Computed values

gaseous IrCp(cod)⁺ (doublet, cation of: (1,5-cyclooctadiene)(cyclopentadienyl)iridium) was studied in ωB97X-D3(BJ), where its Hirshfeld atomic charge of Ir equals 0.28 e, its charge on the Cp moiety from Hirshfeld population analysis equals 0.34 e, its Hirshfeld charge on the 1,5-cyclooctadiene ligand equals 0.38 e, its net Hirshfeld spin population at the Ir site equals 0.52, its Hirshfeld spin density on the cyclopentadienyl ligand equals 0.24 and its Hirshfeld spin population on the 1,5-cyclooctadiene ligand equals 0.24.

Within ωB97X-D3(BJ), gaseous IrH(PF3)3 (name: hydridotris(trifluorophosphine)iridium) is found to have a Hirshfeld atomic charge of Ir of -0.23 e, a Hirshfeld atomic charge of H of -0.06 e, a least positive Hirshfeld charge on one trifluorophosphine ligand of 0.06 e and a most positive Hirshfeld charge on one trifluorophosphine ligand of 0.12 e.

gaseous IrCp(CO)(NMe3)⁻ (doublet, in loosely held pieces, anion of: carbonyl(cyclopentadienyl)(trimethylamine)iridium) was studied in ωB97X-D3(BJ), where its Hirshfeld atomic charge of Ir equals -0.11 e and its net Hirshfeld spin population at the Ir site equals 0.64.

gaseous IrCp(OH2) (name: aqua(cyclopentadienyl)iridium) was studied in ωB97X-D3(BJ) (remark: a ground state's spin is unsure), where its Hirshfeld atomic charge of Ir equals -0.11 e, its charge on the Cp moiety from Hirshfeld population analysis equals -0.12 e, its Hirshfeld charge on the aqua ligand equals 0.23 e, its net Hirshfeld spin population at the Ir site equals 1.56, its Hirshfeld spin density on the cyclopentadienyl ligand equals 0.38 and its Hirshfeld spin population on the aqua ligand equals 0.06.

Within ωB97X-D3(BJ), gaseous Ir(Me-amd)2⁻ (singlet, anion of: bis(N,N'-dimethylacetamidinato)iridium) (remark: more diffuse functions might bind the anion more) is found to have a Hirshfeld atomic charge of Ir of -0.15 e and a Hirshfeld charge on each N,N'-dimethylacetamidinato ligand of -0.43 e.

gaseous Ir(CO)(PH3)⁺ (singlet, cation of: carbonyl(phosphine)iridium) was studied in ωB97X-D3(BJ), where its Hirshfeld atomic charge of Ir equals 0.34 e, its Hirshfeld charge on the CO ligand equals 0.13 e and its Hirshfeld charge of the phosphine ligand equals 0.52 e.

gaseous IrO(OH)2⁺ (singlet, cation of: dihydroxooxoiridium) was studied in ωB97X-D3(BJ), where its Hirshfeld atomic charge of Ir equals 0.85 e, its Hirshfeld charge on the terminal O atom bonded to the central Ir equals -0.01 e and its q_Hirshfeld per OH ligand equals 0.08 e.

gaseous Ir(acac)(C4H6) (name: (acetylacetonato)(butadiene)iridium) was studied in ωB97X-D3(BJ), where its Hirshfeld atomic charge of Ir equals 0.18 e, its sum of Hirshfeld atomic charges over the acetylacetonate ligand equals -0.14 e and its Hirshfeld charge on the butadiene ligand equals -0.03 e.

gaseous IrCl2Br⁺ (quartet, cation of: bromodichloroiridium) was studied in ωB97X-D3(BJ) (remark: a ground state's spin is unsure), where its Hirshfeld atomic charge of Ir equals 0.48 e, its Hirshfeld charge q(Cl) per atom equals 0.11 e, its Hirshfeld atomic charge of Br equals 0.31 e, its net Hirshfeld spin population at the Ir site equals 1.73, its unpaired spin population on each chlorine from Hirshfeld analysis equals 0.39 and its net Hirshfeld spin population at the Br site equals 0.49.